First-principles data

Q: What does TASK on r2SCAN geometries give for crystalline InGaZnO<sub>4</sub> (R3m) containing 4.9×10²⁰ cm⁻³ of substitutional Ge on 4% of the Zn positions (Ga/Zn layer-ordered crystal, periodic neutral dopants, pristine r2SCAN cell, no SOC) (remark: not checked against measurements)?
A: The dopant scattering potential for electrons (rms matrix element times cell volume, between states 0.50 Å⁻¹ apart and 0.80 eV from the band edge) is 130 eV Å³.

Task: estimate the TASK on r2SCAN geometries result for InGaZnO4 (R3m) with La on 6.25% of the In sites (7.7×10²⁰ cm⁻³) (crystal with Ga and Zn in separate layers, periodic array of neutral dopants, at the undoped r2SCAN lattice, no spin-orbit coupling) (remark: not checked against measurements).
Answer: dopant scattering potential for electrons (rms matrix element times cell volume, between states 0.60 Å⁻¹ apart and 1.09 eV from the band edge) 36 eV Å³

Task: estimate the HSE06 on r2SCAN geometries result for S-doped BP (F-43m, 6.7×10²⁰ cm⁻³, 1.56% of P sites substituted) (periodic neutral impurities, r2SCAN lattice of the undoped host, spin-orbit coupling neglected) (remark: not checked against measurements).
Answer: dopant scattering potential for electrons (rms matrix element times cell volume, between states 0.69 Å⁻¹ apart and 0.04 eV from the band edge) 5 eV Å³

Task: estimate the LAK on r2SCAN geometries result for Se-substituted GaAlAs<sub>2</sub> (P-4m2, 6.25% of the As sublattice, dopant concentration 1.4×10²¹ cm⁻³) (periodically doped ordered alloy, neutral impurities, r2SCAN cell parameters from before doping, excluding SOC) (remark: not checked against measurements).
Answer: dopant scattering potential for electrons (rms matrix element times cell volume, between states 1.11 Å⁻¹ apart and 0.00 eV from the band edge) 41 eV Å³

Q: What does TASK on r2SCAN geometries give for Te-doped AlP (F-43m, 3.8×10²⁰ cm⁻³, 1.56% of P sites substituted) (periodic neutral impurities, r2SCAN lattice of the undoped host, spin-orbit coupling neglected) (remark: not checked against measurements)?
A: The dopant scattering potential for electrons (rms matrix element times cell volume, between states 1.15 Å⁻¹ apart and 0.00 eV from the band edge) is 130 eV Å³.